Calculations on Cd₂TeS (space group #115) with PET-OMAD-S (machine-learned potential) yield a modulus of rigidity (Hill average) of 14.48 GPa, a Young's modulus E in the Hill approximation of 39.48 GPa, a highest phonon frequency at q = 0 for the cell used in the calculation of 252.3 cm⁻¹, an alloy formation enthalpy from the F4̄3m parent compounds CdTe and CdS of 35.32 meV atom⁻¹, a polycrystalline Poisson's ratio ν (Hill average) of 0.363 and an aggregate compressional wave velocity V_P of 3.515 km s⁻¹.

With GGA-PBE, we obtain for antifluorite Na₂O (-1% uniaxial deformation along [001]) an average electron effective mass of 0.33 m0.